Calculated properties

gas-phase silylation reaction Al(CH<sub>3</sub>)<sub>3</sub> + SiH<sub>4</sub> → Al(SiH<sub>3</sub>)(CH<sub>3</sub>)<sub>2</sub> + CH<sub>4</sub> | ωB97X-D3(BJ) | entropy change of the reaction at 298 K and 1 bar: 13.9 J/(mol K) | zero-point vibrational energy contribution to the heat of reaction: 6.6 kJ mol⁻¹